Computed values

Within r²SCAN+rVV10, Al2O3(01−12) (corundum structure) covered by Rh(111) is found to have a spacing of 2.06 Å. Ir(111) on Nb2O5(110) (B-type pentoxide structure) was studied in r²SCAN+rVV10, where its spacing equals 2.12 Å. Within r²SCAN+rVV10, Rh(001) on LaInO3(100) (orthorhombic perovskite structure) is found to have a spacing of 1.51 Å. Ag(001) on TiO2(101) (rutile structure) was studied in r²SCAN+rVV10, where its spacing equals 2.14 Å. Within r²SCAN+rVV10, ZnO(10−10) (wurtzite structure) covered by Pd(001) is found to have a spacing of 1.91 Å. Within r²SCAN+rVV10, CaF2(111) (fluorite structure) covered by Cu(111) is found to have a spacing of 2.44 Å. Within r²SCAN+rVV10, LaOBr(001) (matlockite structure) covered by Cu(111) is found to have a spacing of 2.78 Å.